Simulation summary

- monoclinic HfO2(001) film on an amorphous SiO2 substrate, Hf atom (bonded to 6 O at 2.05 to 2.25 Å; 2.2 Å from the defect's centre; 4.1 Å into the monoclinic HfO2 from the interface) at an O vacancy (charge +1; spin moment 1 μB; 5.9 Å into the monoclinic HfO2 from the interface) in a stack: r2SCAN ΔSCF on HSE06 geometries (remark: atoms' shifts narrowly missed their lab check; one small model of the interface; the mean of any spin-split line; includes a move of the unpaired electrons, which photoemission may not show; the frozen core made Hf's shifts 21% too large in test molecules) Hf 4f core-level shift (CLS) referenced to the same atom in the defect-free cell -0.21 eV
- layer of (100)-oriented o-Hf0.5Zr0.5O2 with an amorphous SiO2 underlayer, Hf atom (bonded to 6 O at 1.97 to 2.70 Å and 1 N at 2.05 Å; bonded to the added N; 1.3 Å into the orthorhombic Hf0.5Zr0.5O2 from the interface) at an O vacancy with added N (charge -1; 0.3 Å into the orthorhombic Hf0.5Zr0.5O2 from the interface) in a stack: HSE06 ΔSCF (remark: atoms' shifts narrowly missed their lab check; one small model of the interface; the alloy is an ordered stand-in; the frozen core made Hf's shifts 21% too large in test molecules) Hf 4f core-level shift (CLS) referenced to the same atom in the defect-free cell -0.79 eV